{"compound": "Y₃InO₆", "space_group": "R3̄", "system": "hole carriers", "method": "r²SCAN with spin–orbit coupling", "Seebeck coefficient α for a doping density of 1e+18/cm³ at 600 K [μV/K]": 797, "Seebeck coefficient α for a doping density of 1e+19/cm³ at 600 K [μV/K]": 599, "Seebeck coefficient α for a doping density of 1e+20/cm³ at 600 K [μV/K]": 400, "Seebeck coefficient α for a doping density of 1e+21/cm³ at 600 K [μV/K]": 201}
{"compound": "NaP₁₅", "space_group": "P1̄", "method": "r²SCAN with spin–orbit coupling", "S (undoped, 900 K) [μV/K]": -428}